Calculated properties

1. Co4Zn3 [I4/mmm]: r²SCAN width of the hyperbolic frequency range 0.00 eV, avg. Im ε_inter for λ from 800 to 2500 nm 31
2. Zr2TaZn [Pmmm]: r²SCAN width of the hyperbolic frequency range 0.00 eV, avg. Im ε_inter for λ from 800 to 2500 nm 38